Relaxed structures from a DFT study of interstitial O near the interface of SiO2 on Si(001)

They can include metastable forms and reference structures, such as a clean host or a free molecule. Learned potentials proposed many of the starting structures, and made any amorphous part.

A periodic cell (H6O87Si166, charge +1, net moment 1 μB), relaxed in HSE06:
259
Lattice="12.1738 0 0 0 12.1738 0 -0.3008 0.1299 29.8115" pbc="T T T"
O 0.966 8.33 0.038
O 5.981 6.078 0.137
Si 9.369 11.258 0.137
O 3.822 1.379 0.266
Si 2.462 8.954 0.408
O 10.42 10.094 0.511
Si 2.27 0.927 0.563
Si 4.491 5.558 0.639
Si 11.723 7.68 0.646
Si 7.124 10.572 0.649
Si 5.305 1.919 0.713
Si 7.469 6.621 0.691
Si 11.9 3.909 0.759
Si 9.555 3.287 0.926
O 9.879 0.304 1.051
Si 2.324 10.982 1.71
Si 3.518 7.342 1.838
Si 10.905 9.432 1.946
Si 6.117 0.076 1.95
Si 1.109 2.437 1.974
Si 12.097 5.871 2.009
Si 7.202 8.594 1.95
Si 4.82 3.74 2.081
Si 8.411 4.97 2.061
Si 9.656 1.397 2.246
Si 5.321 8.012 3.248
Si 0.514 10.415 3.178
Si 4.174 11.56 3.16
Si 2.918 3.144 3.323
Si 1.762 6.645 3.267
Si 9.034 9.092 3.347
Si 6.636 4.285 3.424
Si 10.243 5.559 3.404
Si 7.799 0.689 3.458
Si 11.577 1.785 3.469
Si 3.54 1.221 4.573
Si 1.12 8.55 4.558
Si 4.745 9.803 4.642
Si 10.867 3.682 4.71
Si 2.351 4.918 4.734
Si 5.978 6.179 4.651
Si 8.435 10.96 4.688
Si 12.117 12.108 4.738
Si 7.194 2.483 4.805
Si 9.64 7.345 4.778
Si 1.769 0.612 6.023
Si 5.317 1.839 6.028
Si 4.187 5.532 6.042
Si 11.512 7.975 6.025
Si 2.921 9.16 5.98
Si 6.584 10.368 6.018
Si 9.052 3.079 6.088
Si 0.508 4.312 6.055
Si 7.785 6.734 6.062
Si 10.25 11.56 6.058
Si 9.654 1.234 7.404
Si 1.126 2.456 7.371
Si 4.753 3.679 7.385
Si 8.409 4.907 7.42
Si 12.08 6.141 7.397
Si 3.548 7.355 7.381
Si 7.184 8.554 7.41
Si 10.865 9.757 7.425
Si 2.344 10.968 7.385
Si 5.968 12.196 7.38
Si 7.8 0.643 8.726
Si 11.475 1.866 8.744
Si 2.934 3.082 8.74
Si 1.733 6.731 8.745
Si 4.152 11.58 8.748
Si 6.574 4.279 8.751
Si 10.251 5.527 8.751
Si 5.368 7.941 8.766
Si 9.023 9.133 8.761
Si 0.514 10.402 8.757
Si -0.095 0.061 10.112
Si 3.536 1.249 10.09
Si 7.199 2.464 10.098
Si 10.877 3.7 10.104
Si 2.344 4.903 10.105
Si 5.958 6.097 10.126
Si 9.614 7.305 10.139
Si 1.1 8.553 10.085
Si 4.758 9.768 10.111
Si 8.405 10.985 10.069
Si 5.362 1.855 11.436
Si 9.027 3.109 11.436
Si 2.918 9.145 11.437
Si 6.586 10.404 11.442
Si 10.221 11.605 11.413
Si 1.718 0.675 11.482
Si 0.545 4.286 11.471
Si 4.138 5.505 11.507
Si 7.783 6.68 11.503
Si 11.464 7.927 11.455
Si 9.609 1.267 12.744
Si 10.81 9.77 12.748
Si 4.763 3.649 12.83
Si -0.044 6.11 12.813
Si 3.497 7.353 12.842
Si 7.153 8.56 12.768
Si 2.298 10.968 12.757
Si 5.966 12.228 12.806
Si 1.15 2.496 12.894
Si 8.406 4.856 12.9
Si 7.786 0.762 14.138
Si 11.406 1.855 14.112
Si 5.334 8.005 14.148
Si 8.965 9.204 14.093
Si 0.466 10.339 14.09
Si 4.111 11.562 14.106
Si 10.323 5.517 14.157
Si 3.024 3.034 14.291
Si 6.531 4.234 14.26
Si 1.723 6.714 14.273
Si 5.987 6.202 15.449
Si 9.703 7.41 15.4
Si 8.348 11.076 15.392
Si -0.147 12.173 15.401
Si 10.699 3.606 15.511
Si 4.731 9.807 15.536
Si 3.566 1.106 15.595
Si 2.576 4.94 15.615
Si 1.035 8.575 15.566
Si 7.046 2.383 15.731
O 11.908 3.613 16.623
Si 7.932 6.615 16.633
Si 6.43 10.926 16.734
Si 10.242 11.443 16.706
Si 1.735 0.187 16.777
Si 8.749 3.551 16.858
Si 11.218 8.468 16.869
Si 2.791 9.431 16.851
Si 5.495 1.006 16.979
Si 4.363 5.648 17.01
O 8.225 5.084 17.117
Si 1.015 4.4 17.206
O 10.697 9.96 17.224
O 2.263 10.904 17.336
H 4.833 4.421 17.719
O 0.565 5.873 17.691
H 9.986 0.143 17.878
O 7.827 7.648 17.883
O 1.253 1.006 18.092
O 6.908 10.183 18.125
O 3.069 8.49 18.173
O 9.181 3.106 18.37
O 11.278 7.827 18.362
O 1.523 3.591 18.512
Si 4.151 7.367 18.659
Si 7.039 8.714 18.796
O 10.451 5.397 18.912
Si 11.73 6.367 18.852
O 5.54 8.144 18.958
Si 1.726 2.125 19.152
Si 4.729 1.198 19.252
O 3.307 1.969 19.412
Si 9.703 4.112 19.54
O 4.516 11.868 19.858
O 3.753 6.75 20.128
O 5.78 2.017 20.163
O 0.37 6.406 20.217
O 7.855 8.847 20.176
O 10.782 3.313 20.397
O 8.479 4.659 20.42
O 0.839 1.93 20.487
H 2.203 11.064 20.553
O 6.12 5.736 20.754
O 8.732 11.146 21.129
Si 3.54 11.342 21.074
O 10.663 0.811 21.185
O 8.113 1.495 21.151
Si 11.571 2.16 21.177
H 2.411 8.011 21.17
Si 4.75 6.344 21.366
Si 6.64 2.017 21.529
Si 7.319 4.936 21.486
Si 8.113 9.708 21.522
Si 9.176 0.409 21.691
Si 0.517 7.001 21.7
O 4.15 10.002 21.733
O 1.69 8.098 21.798
O 6.758 3.533 22.064
O 11.299 7.699 22.09
O 3.462 0.318 22.21
O 5.107 7.654 22.229
O 4.048 5.205 22.265
O 6.694 9.833 22.269
O 9.151 9.034 22.537
O 0.77 5.721 22.649
Si 5.245 9.217 22.607
O 5.938 1.108 22.68
O 11.779 2.683 22.689
O 7.8 5.833 22.745
Si 4.402 1.137 23.226
O 3.926 2.673 23.165
O 9.987 4.591 23.216
O 9.077 0.46 23.305
Si 10.355 8.26 23.251
Si 3.9 4.226 23.545
Si 11.016 3.519 23.84
Si 8.956 5.655 23.862
O 9.715 7.05 24.123
O 2.477 4.511 24.233
Si 1.094 5.311 24.165
O 5.032 9.405 24.208
O 11.245 9.175 24.251
O 11.342 0.249 24.489
Si 9.885 0.925 24.612
O 5.052 4.524 24.649
O 4.281 0.471 24.706
O 10.114 2.518 24.726
O -0.062 4.315 24.722
O 1.175 6.653 25.044
O 1.733 11.999 24.988
O 4.813 7.052 25.17
O 8.382 5.11 25.264
Si 5.456 8.498 25.482
Si 0.257 12.153 25.63
O 7.079 8.49 25.654
Si 3.122 0.114 25.778
O 9.108 0.46 25.927
Si 4.947 5.601 25.851
Si 11.191 9.381 25.861
O 9.609 9.42 26.171
O -0.217 10.747 26.317
Si 1.144 7.374 26.48
O 2.279 8.525 26.516
O 0.344 1.305 26.596
O 11.891 8.132 26.636
Si 7.753 5.072 26.741
Si 8.086 9.271 26.66
O 3.337 11.013 26.746
O 2.937 1.397 26.761
O 3.68 5.208 26.753
O 6.273 5.709 26.753
O 7.481 10.764 26.835
O 4.829 8.98 26.9
O 7.486 3.554 27.207
Si 8.304 12.106 27.199
Si 3.335 9.488 27.264
Si 1.581 1.926 27.475
O 1.756 3.546 27.643
O 1.41 6.21 27.598
O 7.29 1.041 27.77
Si 2.49 5 27.809
O 8.721 5.894 27.755
O 8.161 8.488 28.072
Si 7.296 2.517 28.417
O 9.332 11.742 28.393
Si 8.735 7.154 28.799
O 1.292 1.219 28.909
O 3.013 9.395 28.855
H -0.171 4.271 29.163
H 6.031 10.491 29.223
O 5.902 2.596 29.259
O 3.181 5.165 29.271
O 10.262 7.416 29.345
O 8.555 2.803 29.383

A periodic cell (H12O173Si332), relaxed in HSE06:
517
Lattice="12.1738 12.1738 0 -12.1738 12.1738 0 -0.3008 0.1299 29.8115" pbc="T T T"
O 0.972 8.331 0.034
O 0.971 20.505 0.032
O 5.987 6.081 0.133
Si -2.804 11.259 0.145
Si 9.371 11.262 0.131
O 5.984 18.255 0.135
O -8.349 13.549 0.251
O 3.826 13.55 0.257
Si 2.468 8.952 0.422
Si 2.464 21.132 0.419
O -1.743 10.108 0.518
O -1.742 22.286 0.51
Si -9.902 13.098 0.565
Si 2.274 13.095 0.575
Si 4.493 17.736 0.65
Si 4.499 5.556 0.65
Si -4.703 6.62 0.701
Si -0.443 7.684 0.656
Si -5.045 10.57 0.661
Si 7.129 10.572 0.652
Si -6.871 14.088 0.721
Si 5.305 14.092 0.72
Si -4.701 18.8 0.695
Si -0.445 19.86 0.653
Si -0.264 3.912 0.767
Si -0.262 16.084 0.767
Si -2.608 3.294 0.929
Si -2.607 15.467 0.929
O -2.3 12.495 1.039
O 9.87 12.499 1.026
Si -9.846 10.984 1.704
Si 2.33 10.979 1.707
Si 3.523 7.339 1.836
Si 3.523 19.52 1.836
Si 6.122 12.252 1.949
Si -1.26 21.613 1.944
Si 1.121 2.435 1.971
Si -0.069 5.875 2.007
Si -4.962 8.592 1.957
Si 7.21 8.596 1.953
Si -1.258 9.435 1.951
Si -6.053 12.251 1.953
Si 1.121 14.608 1.976
Si -0.07 18.05 2.004
Si -3.756 4.972 2.067
Si -7.346 15.911 2.08
Si 4.826 15.915 2.078
Si -3.754 17.15 2.061
Si -2.512 13.576 2.248
Si 9.663 13.574 2.242
Si 0.523 10.416 3.187
Si -7.996 11.561 3.166
Si 4.18 11.56 3.164
Si 0.521 22.593 3.183
Si 2.925 3.145 3.328
Si 1.771 6.644 3.275
Si -6.846 8.013 3.255
Si 5.328 8.011 3.252
Si 9.044 9.097 3.349
Si 2.925 15.32 3.328
Si 1.77 18.821 3.271
Si -1.922 5.562 3.408
Si -3.129 9.095 3.354
Si -5.528 16.46 3.424
Si 6.641 16.462 3.427
Si -1.921 17.735 3.406
Si -0.587 1.782 3.465
Si -4.367 12.864 3.46
Si 7.808 12.864 3.456
Si -0.587 13.957 3.47
Si 5.991 6.179 4.648
Si 1.129 8.548 4.558
Si -7.42 9.805 4.644
Si 4.752 9.803 4.641
Si -8.627 13.398 4.573
Si 3.546 13.397 4.57
Si 1.129 20.725 4.555
Si -1.297 3.68 4.703
Si 2.365 4.919 4.734
Si -6.183 6.183 4.654
Si -3.731 10.963 4.689
Si 8.442 10.963 4.685
Si -0.049 12.109 4.74
Si -1.296 15.856 4.705
Si 2.364 17.096 4.731
Si -0.048 24.284 4.738
Si -2.521 7.347 4.78
Si -4.97 14.66 4.804
Si 7.202 14.659 4.802
Si -2.521 19.522 4.775
Si 4.201 5.531 6.046
Si -0.65 7.974 6.032
Si 2.931 9.157 5.984
Si -5.58 10.37 6.025
Si 6.591 10.368 6.019
Si -10.394 12.788 6.026
Si 1.78 12.786 6.026
Si -6.845 14.012 6.03
Si 5.326 14.011 6.027
Si 4.197 17.709 6.046
Si -0.65 20.151 6.027
Si 2.93 21.333 5.983
Si -3.111 3.078 6.086
Si 0.518 4.308 6.054
Si -4.377 6.739 6.07
Si -1.914 11.558 6.062
Si 10.259 11.56 6.057
Si -3.108 15.25 6.088
Si 0.521 16.485 6.054
Si -4.377 18.908 6.062
Si 1.137 2.458 7.372
Si -3.752 4.906 7.418
Si -0.079 6.136 7.397
Si 3.563 7.353 7.383
Si -4.973 8.561 7.42
Si 7.195 8.553 7.407
Si -1.298 9.756 7.429
Si -9.819 10.97 7.385
Si 2.353 10.967 7.385
Si -6.193 12.199 7.384
Si 5.976 12.195 7.379
Si -2.508 13.407 7.405
Si 9.664 13.407 7.4
Si 1.138 14.632 7.37
Si -7.402 15.853 7.387
Si 4.765 15.854 7.381
Si -3.748 17.08 7.418
Si -0.077 18.314 7.393
Si 3.562 19.531 7.384
Si -1.298 21.933 7.423
Si -0.687 1.863 8.744
Si 2.95 3.082 8.741
Si 1.747 6.726 8.748
Si -8.008 11.579 8.75
Si 4.165 11.575 8.749
Si -4.356 12.815 8.736
Si 7.813 12.814 8.726
Si -0.683 14.036 8.745
Si 2.948 15.256 8.74
Si -1.906 17.7 8.748
Si 1.745 18.907 8.749
Si -1.912 5.526 8.752
Si -6.793 7.943 8.771
Si 5.382 7.938 8.768
Si -3.135 9.143 8.78
Si 0.527 10.397 8.761
Si -5.578 16.449 8.758
Si 6.585 16.451 8.752
Si -3.141 21.308 8.759
Si 0.525 22.575 8.758
Si -0.084 0.06 10.114
Si -1.289 3.696 10.105
Si 2.362 4.9 10.11
Si -2.547 7.303 10.144
Si 1.114 8.547 10.088
Si -7.398 9.772 10.116
Si 4.772 9.764 10.112
Si -3.744 11 10.098
Si 8.415 10.984 10.072
Si -0.082 12.231 10.115
Si -8.622 13.424 10.091
Si 3.549 13.421 10.088
Si -4.947 14.637 10.111
Si 7.211 14.635 10.098
Si -1.279 15.873 10.103
Si 2.36 17.078 10.106
Si -6.194 18.268 10.13
Si 5.972 18.268 10.129
Si -2.543 19.48 10.132
Si 1.114 20.73 10.09
Si -3.139 3.106 11.443
Si 2.935 9.134 11.437
Si 6.599 10.398 11.446
Si 10.235 11.603 11.416
Si -6.791 14.026 11.44
Si 5.376 14.022 11.438
Si 2.935 21.323 11.438
Si 0.557 4.278 11.468
Si 4.16 5.497 11.513
Si -4.38 6.677 11.507
Si -0.698 7.923 11.457
Si -5.571 10.401 11.454
Si -1.922 11.627 11.451
Si -10.438 12.846 11.482
Si 1.735 12.839 11.48
Si -3.114 15.28 11.456
Si 0.561 16.457 11.472
Si 4.151 17.678 11.512
Si -4.365 18.851 11.502
Si -0.703 20.106 11.453
Si -0.037 6.099 12.811
Si 3.518 7.344 12.848
Si -5.009 8.553 12.781
Si 7.181 8.555 12.769
Si -1.351 9.764 12.757
Si -9.854 10.972 12.764
Si 2.312 10.957 12.756
Si -6.181 12.231 12.815
Si 5.973 12.22 12.812
Si 9.617 13.437 12.751
Si -2.497 13.477 12.81
Si -7.381 15.817 12.841
Si 4.78 15.818 12.831
Si -0.038 18.287 12.806
Si 3.513 19.532 12.844
Si -1.35 21.947 12.758
Si 1.164 2.491 12.893
Si -3.758 4.855 12.909
Si 1.175 14.662 12.888
Si -3.732 17.036 12.908
Si -0.753 1.851 14.114
Si 5.368 7.985 14.14
Si -3.197 9.192 14.098
Si 8.98 9.207 14.102
Si 0.486 10.32 14.082
Si 4.12 11.548 14.111
Si -8.037 11.568 14.113
Si -4.349 12.932 14.144
Si 7.794 12.923 14.146
Si 0.488 22.512 14.087
Si -1.843 5.513 14.164
Si -6.832 8 14.159
Si -0.687 14.078 14.206
Si -1.822 17.688 14.174
Si 1.733 6.695 14.259
Si -9.131 15.199 14.29
Si 3.036 15.194 14.282
Si -5.599 16.396 14.266
Si 6.535 16.407 14.268
Si 1.727 18.892 14.252
Si -2.483 7.394 15.417
Si -3.808 11.066 15.399
Si 8.359 11.074 15.419
Si -0.119 12.148 15.408
Si -2.439 19.592 15.41
Si -0.123 24.345 15.401
Si -1.47 3.599 15.512
Si -6.23 6.182 15.475
Si -7.426 9.81 15.545
Si 4.76 9.781 15.524
Si -6.151 18.36 15.454
Si 2.585 4.926 15.612
Si 1.038 8.544 15.555
Si -8.569 13.288 15.608
Si 3.554 13.263 15.604
Si -1.251 15.893 15.627
Si 2.495 17.083 15.594
Si 1.057 20.751 15.568
Si 7.043 14.548 15.73
Si -5.021 14.57 15.741
O -0.265 3.605 16.634
Si -4.265 6.596 16.638
Si -4.205 18.784 16.627
Si -5.725 10.926 16.737
Si 6.428 10.921 16.749
Si -1.912 11.429 16.703
Si 10.269 11.441 16.711
Si -9.365 9.434 16.846
Si 2.825 9.351 16.807
Si 1.754 12.267 16.792
Si -10.412 12.362 16.776
Si -3.427 3.538 16.854
Si -0.949 8.452 16.862
Si -3.284 15.743 16.877
Si 0.682 16.501 16.92
Si -0.923 20.645 16.872
Si 4.39 5.604 16.996
Si -6.621 13.202 16.983
Si 5.48 13.186 16.982
Si 4.281 17.79 17.013
O -3.961 5.065 17.123
O -3.869 17.256 17.108
Si 1.024 4.388 17.205
O -1.459 9.948 17.228
O -1.45 22.135 17.241
O 2.316 10.818 17.306
O -9.892 10.905 17.343
O 0.403 17.95 17.604
O 0.573 5.858 17.7
H -7.315 16.544 17.694
H 4.769 16.575 17.731
O -4.337 7.63 17.896
H -2.162 12.308 17.874
H 10.021 12.32 17.883
O -4.332 19.814 17.884
O 3.089 8.421 18.142
O -5.262 10.17 18.131
O 6.88 10.165 18.147
O -10.918 13.169 18.093
O 1.262 12.938 18.19
O 1.057 15.517 18.168
O 3.072 20.668 18.179
O -2.992 3.098 18.371
O -0.871 7.827 18.366
O -2.957 15.288 18.416
O -0.849 20.008 18.373
O 1.531 3.581 18.515
Si 4.168 7.311 18.645
Si 4.141 19.529 18.652
Si -0.448 6.357 18.845
Si -5.136 8.699 18.794
Si 7.038 8.69 18.798
Si -0.466 18.521 18.837
O -1.744 5.409 18.888
O -6.632 8.116 18.946
O 5.55 8.094 18.973
Si 1.592 14.265 19.03
O -1.785 17.623 18.999
Si 1.724 2.112 19.152
Si -7.431 13.379 19.248
Si 4.596 13.488 19.202
O 3.202 14.356 19.227
O -8.87 14.123 19.419
Si -2.477 4.122 19.525
Si -2.502 16.31 19.596
O 4.295 12.006 19.822
O -7.626 11.874 19.861
O 3.733 6.717 20.117
O 3.752 18.926 20.134
O 0.339 6.367 20.227
O -4.329 8.845 20.183
O 7.855 8.832 20.179
O -6.404 14.213 20.178
O 5.639 14.259 20.173
O 0.417 18.533 20.167
O -1.383 3.35 20.391
O -3.699 4.653 20.421
O 0.803 14.159 20.437
O -3.758 16.819 20.445
O 0.82 1.922 20.482
H -9.947 11.055 20.524
O -1.426 15.541 20.482
H 2.109 11.014 20.646
O -6.08 17.923 20.803
O 6.113 17.894 20.756
H 2.394 7.962 21.091
O 8.741 11.126 21.15
O -3.454 11.162 21.121
Si -8.618 11.344 21.06
Si 3.449 11.39 21.087
O 8.012 13.609 21.079
H 2.423 20.155 21.123
Si -0.623 2.173 21.163
O -1.524 13.006 21.173
O 10.605 13.024 21.152
O -4.073 13.688 21.172
Si -0.615 14.356 21.183
Si 4.711 6.356 21.38
Si 4.752 18.521 21.368
Si -4.862 4.918 21.486
Si -4.057 9.717 21.517
Si 8.123 9.684 21.526
Si -5.551 14.199 21.546
Si 6.566 14.183 21.494
Si -4.891 17.11 21.53
Si 0.517 6.986 21.694
O 1.702 8.076 21.747
O -8.009 10.009 21.732
O 4.196 10.1 21.712
Si -3.006 12.596 21.69
Si 9.127 12.597 21.664
Si 0.536 19.143 21.652
O 1.702 20.248 21.75
O -0.857 19.842 22.049
O -0.86 7.7 22.104
O -5.451 15.708 22.109
O 6.758 15.683 22.058
O -7.052 7.658 22.225
O 5.036 7.695 22.21
O -8.724 12.492 22.198
O 3.363 12.53 22.236
O 4.016 5.222 22.291
O -5.467 9.836 22.284
O 6.712 9.803 22.29
O 4.046 17.391 22.276
O -3.001 9.054 22.521
O -3.004 21.171 22.521
Si -6.92 9.221 22.608
Si 5.231 9.25 22.597
O 5.874 13.263 22.643
O 0.785 17.878 22.627
O -0.416 2.68 22.683
O 0.784 5.719 22.658
O -4.39 5.815 22.75
O -6.251 13.273 22.685
O -0.372 14.834 22.707
O -4.381 18.003 22.779
O -2.19 4.602 23.213
Si -7.789 13.308 23.221
Si 4.355 13.318 23.228
O -8.258 14.847 23.163
O 3.914 14.863 23.183
O -2.196 16.733 23.212
Si -1.79 20.403 23.223
Si -1.816 8.267 23.252
O -3.089 12.634 23.305
O 9.042 12.701 23.278
Si -8.286 16.398 23.558
Si 3.898 16.417 23.558
Si -1.167 3.524 23.837
Si -1.15 15.679 23.844
Si -3.228 5.657 23.863
Si -3.205 17.811 23.872
O -2.479 7.061 24.111
O -2.417 19.195 24.106
Si 1.092 5.309 24.176
O -7.143 9.405 24.207
O 5.009 9.419 24.199
O 2.478 16.706 24.249
Si 1.091 17.495 24.155
O -0.907 21.327 24.222
O 2.467 4.496 24.257
O -0.929 9.174 24.262
O -0.831 12.406 24.498
O 11.315 12.434 24.474
Si -2.284 13.089 24.618
Si 9.861 13.118 24.597
O -2.071 2.533 24.732
O -0.071 4.316 24.721
O -7.913 12.638 24.697
O 4.266 12.644 24.706
O -2.045 14.68 24.739
O -0.064 16.499 24.714
O -7.127 16.694 24.654
O 5.057 16.708 24.656
O -10.464 12.01 24.968
O 1.728 11.984 25.002
O 1.157 18.845 25.021
O 1.172 6.652 25.051
O 4.814 7.053 25.151
O 4.808 19.231 25.178
O -3.79 5.115 25.269
O -3.765 17.277 25.281
Si -6.723 8.504 25.487
Si 5.446 8.504 25.467
O 7.07 8.501 25.631
Si 0.254 12.145 25.647
Si -11.938 12.162 25.615
O -5.101 8.494 25.659
Si 4.95 5.607 25.849
Si -9.076 12.286 25.767
Si 3.117 12.281 25.789
Si -0.988 21.549 25.832
Si -0.988 9.376 25.873
O -3.07 12.624 25.927
O 9.086 12.635 25.907
Si 4.949 17.781 25.862
O -2.574 21.591 26.12
O -2.571 9.415 26.174
O -0.223 10.741 26.334
O -0.234 22.922 26.287
Si 1.143 7.371 26.491
O 2.273 8.528 26.519
Si 1.136 19.547 26.47
O 2.275 20.693 26.512
O 0.331 1.307 26.591
O -0.287 8.124 26.642
Si 8.084 9.272 26.639
O 0.343 13.476 26.603
O -0.29 20.309 26.623
Si -4.093 9.27 26.67
O -8.866 11.009 26.73
O -9.252 13.569 26.747
O -5.889 17.897 26.736
Si -4.417 5.077 26.75
O 3.686 5.221 26.756
O -4.696 10.764 26.838
O 7.481 10.764 26.823
O 3.343 11.009 26.753
O 2.934 13.567 26.765
Si -4.415 17.247 26.752
O 3.684 17.38 26.76
O 6.279 17.895 26.756
O -7.352 8.994 26.899
O 4.825 8.972 26.89
Si -3.871 12.104 27.207
Si 8.301 12.107 27.194
O -4.699 15.733 27.214
O 7.482 15.733 27.209
Si -8.851 9.488 27.266
Si 3.336 9.482 27.273
Si -10.602 14.098 27.476
Si 1.58 14.096 27.49
O 1.761 3.546 27.635
O 1.414 6.206 27.602
O 1.76 15.716 27.645
O 1.403 18.374 27.574
Si 2.498 4.998 27.816
O -3.447 5.899 27.759
O -4.877 13.221 27.77
O 7.296 13.221 27.768
Si 2.49 17.174 27.815
O -3.45 18.066 27.767
O -4.001 20.658 28.044
O -4.017 8.485 28.077
O -2.841 11.734 28.394
O 9.334 11.735 28.379
Si -4.875 14.694 28.428
Si 7.299 14.695 28.424
Si -3.435 7.155 28.814
Si -3.434 19.335 28.805
O -9.167 9.399 28.853
O 3.021 9.386 28.86
O -10.884 13.389 28.905
O 1.292 13.385 28.916
H -0.17 4.276 29.168
H -6.132 10.488 29.23
H 6.04 10.488 29.223
H -0.168 16.445 29.168
O 3.191 5.158 29.272
O -1.908 7.425 29.349
O -6.269 14.766 29.265
O 5.904 14.768 29.26
O 3.177 17.351 29.273
O -1.908 19.602 29.344
O -3.611 14.986 29.381
O 8.561 14.99 29.38
